First-principles data

[HSE06 hybrid DFT] GaCoIrSc(110) in F-43m, 10.7 Å thick film: computed energy band gap = 0.00 eV
[r2SCAN meta-GGA] Nb4ZnSi in P4/mcc, (101) surface, 7.8 Å film: nearest-neighbor distance averaged over all atoms = 2.598 angstrom, distance between the top and bottom atomic planes of the slab = 6.310 angstrom, minimum interatomic distance = 2.551 angstrom
[r2SCAN+D3(BJ)-ATM] KCsS in P4/nmm, neutral Cs vacancy (V_Cs), pure-element reservoirs, 24-atom supercell: ΔEf = 3.26 eV
[DD-r2SCANH] CdThNAs in R-3m, P incorporated on the N sublattice (P_N), 1 out of 8: computed width of the largest electronic gap close to EF = 1.267 eV, computed E_LUMO − E_HOMO = 1.267 eV
[HSE06 hybrid DFT] double perovskite OsFeCa2O6(010) in P21/c, 5.5 Å thick film (remark: doubtful): largest local magnetic moment (spin contribution) = 3.987 μ_B
[optB88-vdW] Ti5Se8 in C2/m, S substituting for Se (site 3 of 3), 1 in 16: ΔE_sub = -0.70 eV
[GGA-PBEsol] NiPd2Zn3 in P4/mmm: mean atomic volume = 13.0 Å³/atom
[vdW-DF2] InGaSe2 in Pmm2, sheet, 2 layers: CBM depth below vacuum = 5.48 eV
[r2SCAN+D3(BJ)] Pd2HfTe6 in P-3m1: near-Fermi-level density of states (DOS, window half-width ≈ 0.4 eV) = 0.468 states/eV per atom
[HSE06 hybrid DFT] Pd13Pt3 in Amm2, neutral Pt-on-Pd antisite defect (Pt_Pd) (site 7 of 7), Pt-rich limit, 32-atom supercell (remark: doubtful: it includes the strain energy of another functional's geometry): ΔEf = -0.05 eV
[SevenNet-l3i5 (machine-learned potential)] ScHf3Zn8 in P3m1, neutral Sc-on-Hf antisite (next to 3 Hf, 1 Sc and 12 Zn), 36-atom cell, from the pure elements: ΔEf = -0.39 eV
[TM] CuAu2Sc3 in P-3m1, Hf incorporated on the Sc sublattice (Hf_Sc) (next to 4 Au and 4 Cu), 16.7% Hf doping: near-Fermi-level density of states (DOS, window half-width ≈ 0.4 eV) = 0.853 states/eV per atom